Calculated properties

crystal; symmetry; case; lab value; theory; remark; result
orthorhombic ordered W0.5Mo0.5Se1.5Te0.5; Pmn2_1, orthorhombic; -; -; PBE+D3(BJ); -; "length of lattice vector a 3.328 angstrom; lattice constant b 5.760 angstrom; cell parameter along the c axis 13.05 angstrom; density 8.557 g cm⁻³; mean NN distance 2.560 angstrom; average interlayer spacing 6.524 angstrom"
tetragonal ZrSnO4; I4_1/a, tetragonal; -; -; rigid-ion Morse (force field); -; highest Γ-point phonon frequency of the simulation cell 839.2 cm⁻¹
hexagonal InScS3 (10-10) surface; P6_3/mmc, hexagonal; 7.2 Å thin film; -; DFT-PBE; -; "mean NN distance 2.485 angstrom; geometric slab thickness excluding atomic radii 5.773 angstrom; shortest nearest-neighbor distance 2.381 angstrom"
HoS; Fm-3m; -; -; DFT-PBEsol; -; "DOS near EF (about ±0.2 eV) 8.094 states/eV per atom; average Fermi velocity 0.324 10⁵ m/s; spin polarisation near the Fermi level -97.23 %; maximum local spin moment 3.408 μ_B"
hexagonal BaAlBO3F2; P-62c, hexagonal; K replacing Ba (K_Ba), 1-in-6 replacement; -; DFT-PBEsol; -; "total spin magnetic moment of the cell 1 μ_B; maximum local spin moment 0.043 μ_B"
monoclinic ordered Ga0.125Al0.875N; Pm, monoclinic; neutral missing N atom (v_N) (site 3 of 8), 32-site supercell; -; DFT-HSE06; -; "computed widest gap in the density of states around EF 3.093 eV; computed gap between the highest occupied and lowest unoccupied levels 0.000 eV"
Ta2Se; P4/nmm; neutral B interstitial, 24-atom cell; -; r2SCAN+D3(BJ); -; DOS near EF (about ±0.4 eV) 0.523 states/eV per atom
tetragonal TaRuCoAl; P4mm, tetragonal; -; -; DFT-PBE; -; "DOS near EF (about ±0.2 eV) 0.565 states/eV per atom; average Fermi velocity 2.820 10⁵ m/s"
L21 Co2MnSi; -; -; -; DFT-PBEsol; doubtful: the average over energy may be far from the value at the Fermi level itself, and can even change the other way; spin polarisation near the Fermi level 60.37 %
hexagonal dihafnium sulfide; P6_3/mmc, hexagonal; -; -; DFT-PBEsol; -; DOS near EF (about ±0.4 eV) 0.432 states/eV per atom
molybdenum disulfide; -; Sb replacing Mo (Sb_Mo) in a sheet, 1-in-12 replacement; -; r2SCAN+D3(BJ)-ATM; -; "computed widest gap in the density of states around EF 0.874 eV; computed gap between the highest occupied and lowest unoccupied levels 0.000 eV"
tetragonal TaAl; P4/mmm, tetragonal; neutral Ta self-interstitial (Ta_i), 32-site supercell, μ_Ta at the Ta-rich limit; -; DFT-PBE; -; E_f 4.52 eV
monoclinic aluminum tantalate; C2/m, monoclinic; -; -; DFT-PBE; -; shortest nearest-neighbor distance 1.823 angstrom
CuGaSSe; I212121; Hg substituting for Ga, 1 in 8; -; DFT-PBE; -; "length of lattice vector a 5.524 angstrom; lattice constant b 5.551 angstrom; cell parameter along the c axis 11.16 angstrom; doped-site bond distance d_avg, averaged over the 4 nearest neighbours 2.601 angstrom; per-atom volume change ΔV/V0 1.516 %"
hexagonal CoPd; P-6m2, hexagonal; -; -; DFT-PBEsol; -; ΔHf 0.11 eV atom⁻¹
In4Ga4S3Se5; Pm; -; -; DFT (LDA); -; orientationally averaged effective hole mass (harmonic average) 0.166 m0
CdO; Fm-3m; -; bulk modulus 148 GPa (halite, static compression); DFT (LDA); -; B0 165 GPa
monoclinic SbOBr3; C2/m, monoclinic; -; -; r2SCAN+D3(BJ)-ATM; doubtful: the average over energy may be far from the value at the Fermi level itself, and can even change the other way; DOS near EF (about ±0.4 eV) 0.186 states/eV per atom
3C-aluminum nitride (110) surface; -; 6.2 Å thin film; AlN (wurtzite, P63mc): electron affinity 1.9 eV (298 K); HSE06@PBE; -; conduction band minimum below the vacuum level 2.85 eV
MgAgAs-type ScAuSn (110) surface; -; 9.1 Å thin film; -; PET-OMAD-S (machine-learned potential); -; γ_surf 1.36 J m-2
orthorhombic ordered Si0.5Ge0.5O2; Cmmm, orthorhombic; -; -; PBE0@PBE; -; computed direct band gap 5.280 eV
monoclinic ordered In0.2Ga0.4Al0.4Sb0.4As0.6; Cm, monoclinic; -; -; DFT-PBE; -; "average distance from Sb to its 4 nearest neighbors 2.687 angstrom; average distance from As to its 4 nearest neighbors 2.554 angstrom"
trigonal Hf2TiCN2; P3m1, trigonal; -; -; optB88-vdW; -; DOS near EF (about ±0.4 eV) 0.292 states/eV per atom
orthorhombic ordered Zr0.75Ti0.25Se2; Pmm2, orthorhombic; ultrathin sheet, layer count 1; -; DFT-r2SCAN; doubtful; conduction band minimum below the vacuum level 5.49 eV
monoclinic ordered Hf0.4Zr0.2Ti0.4S2; C2, monoclinic; ultrathin sheet, 2-layer-thick film; -; PBE+D3(BJ); -; energy of cleavage 0.46 J m-2
rhombohedral ordered GaSe0.5S0.5; R3m, rhombohedral; -; -; PBE+D3(BJ); -; ΔHf -0.64 eV atom⁻¹
monoclinic Nb3WS4Se4; Cm, monoclinic; -; -; PBE+D3(BJ); -; "average distance from W to its 6 nearest neighbors 2.508 angstrom; average distance from Nb to its 6 nearest neighbors 2.517 angstrom"
Na3HF2; C2/m; -; -; DFT-PBEsol; doubtful: it includes the strain energy of another functional's geometry; ΔHf -1.86 eV atom⁻¹
LiNbO3-type magnesium metasilicate; -; F replacing O (F_O), 1-in-24 replacement; -; DFT-r2SCAN; -; "length of lattice vector a 4.866 angstrom; cell parameter along the c axis 12.78 angstrom; doped-site bond distance d_avg, averaged over the 4 nearest neighbours 2.052 angstrom; per-atom volume change ΔV/V0 3.851 %"
indium arsenide; -; (001) thin film, ≈14 Å thick, As → P substitution at the outermost As sites; -; DFT (LDA); -; DOS near EF (about ±0.2 eV) 0.634 states/eV per atom
monoclinic CdSnO2; Cm, monoclinic; -; -; DFT-PBE; -; computed VBM–CBM gap 0.74 eV
rhombohedral Li2RhPtGa4; R-3m, rhombohedral; neutral missing Li atom (v_Li), 32-atom host supercell, chemical potentials taken from the elemental phases; -; DFT-PBE; -; E_f 0.61 eV